First-principles data

r2SCAN+rVV10 gives monoclinic InAsTe<sub>3</sub> [P2<sub>1</sub>/m] (orbitals: As In Te) an exfoliation energy of 20.1 meV/Å², a share of As s at the top of a free layer's filled states of 9 %, a share of As p at the top of a free layer's filled states of 2 %, a share of In s at the top of a free layer's filled states of 0.00 %, a share of In p at the top of a free layer's filled states of 0.00 % and a share of Te s at the top of a free layer's filled states of 0.00 %.

r2SCAN+rVV10 predicts that GdCuBr [P-3m1] has an exfoliation energy of 13.8 meV/Å², a depth of a free layer's highest filled level below the vacuum's of 4.501 eV, a net moment of a free layer of 0 μB per nm², a theoretical excess of a free layer's band gap over the crystal's of 0.00 eV and a step in the vacuum level across a free layer of 0.00 eV.

optB86b-vdW gives rhombohedral InGeSe [R-3m] an exfoliation energy of 19.4 meV/Å², a depth of a free layer's highest filled level below the vacuum's of 5.64 eV, a net moment of a free layer of 0 μB per nm², a theoretical excess of a free layer's least direct gap over its band gap of 0.00 eV and a theoretical excess of a free layer's band gap over the crystal's of 0.708 eV.

vdW-DF-cx predicts that monoclinic SbSe<sub>2</sub> [C2/m] has an exfoliation energy of 26.7 meV/Å².